Simulation summary

hexagonal GaN, Fe_Ga–Be_Ga, charge -1, spin 5/2, about C1 symmetry, nucleus: Ga with 4 N at 1.93 to 1.97 Å, 3.12 Å from the atom with the most spin, mean of 2 alike; PBEsol on HSE06 geometries; CQ(⁶⁹Ga) -7.12 MHz; Voronoi spin population of the atom 0.017 electrons